DFT results

Compound  System  Theory  Remark  Result
the gas-phase dissociation (SiH2O)3 → H5O3Si3 (SMILES O1[SiH]O[SiH2]O[SiH2]1) + H  parent molecule: cyclotrisiloxane  ωB97M-V//ωB97X-D3(BJ)  not checked against measurements  energy required to break the bond at T = 0 K 4.05 eV
B2H6/Ta(110), clean surface  coverage 0.81 per nm², reacted: split into 2 × BH2 (on Ta) and 2 × H (on Ta), 4 B-H bonds opened  RPBE  the same calculation in r2SCAN+rVV10 missed its lab check  adsorption energy with surface reaction, referenced to the gas-phase molecule (exothermic negative) -3.80 eV